Simulation summary

formula & symmetry & theory & remark & result \\
\hline
SrLi4P2 & R-3m & PET-MAD-S 1.6 (machine-learned potential) & without LO-TO splitting & top optical phonon 441 cm-1 \\
CdCu2GeSSeTe2 & Cm & r2SCAN & - & lowest optical phonon at the zone centre (negative if imaginary) 45.50 cm⁻¹ \\